Simulation summary

Calculations on an O atom (bonded to 3 In and 1 Ga; 3.39 Å from the defect) at interstitial H (charge -1; as H on metal; nearest metals Ga at 1.6 Å, Ga at 1.8 Å, Ga at 2.6 Å, Zn at 2.7 Å and Zn at 3.4 Å) in low-density amorphous InGaZnO<sub>4</sub> (5.24 g/cm³) with r²SCAN (remark: not checked against measurements; a learned potential made the glass; usually not the lowest form at this charge; without the cell's charged background, about 0.2 eV higher per unit of positive charge; with the core hole its sign may differ) yield an initial-state O 1s core-level shift (CLS) from the mean O binding energy in the defect-free film of -0.12 eV and an initial-state contribution to the O 1s binding energy shift, referenced to the same atom with no defect present of -0.12 eV.